[PBEsol] Cs2PtP2 (C2/c), Se_P center, 1 in every 12 substituted: substitutional energy = -0.12 eV
[MS-PBEl] TiRuIr2O8 (Imm2): density of states within about 0.4 eV of the Fermi energy = 0.451 states/eV per atom, enthalpy of mixing ΔH_mix from the I41md end members RuIrO4 and TiIrO4 = 17.34 meV per atom
[HSE06] Pd3AuSn, (001) slab, thickness ≈ 9 Å, indices referred to the ordered cell: E_vac − EF = 4.88 eV
[MS-B86bl] TiPtSe3Te (P3m1), neutral V_Se center (site 1 of 3), 24-site supercell, all Δμ = 0 relative to the elemental phases (remark: doubtful: it includes the strain energy of another functional's geometry): formation energy = 2.19 eV
[SG4] Ga2Al4P3As3 (Pmm2), neutral V_Al center (site 2 of 4), 24-site supercell, all Δμ = 0 relative to the elemental phases (remark: doubtful: it includes the strain energy of another functional's geometry): formation energy = 4.26 eV
[PBEsol] V5S8 (C2/m), Mg_V center (site 1 of 3), 1 in every 10 substituted: density of states within about 0.4 eV of the Fermi energy = 0.658 states/eV per atom, spin polarization near the Fermi level = 8.43 %, total spin moment per cell = 0.215 μ_B, max. atomic spin moment ms = 1.395 μ_B
[HSE06] CrB-type ScGa: theoretical band-gap energy = 0.00 eV
[MACE-MPA-0 (machine-learned potential)] TiNb3C2P2 (P3m1): Hill-averaged shear modulus GH = 129.8 GPa, Young's modulus (Voigt–Reuss–Hill average) = 328.1 GPa, C11 = 372.4 GPa, C12 = 128.0 GPa, C13 = 176.3 GPa, C33 = 377.4 GPa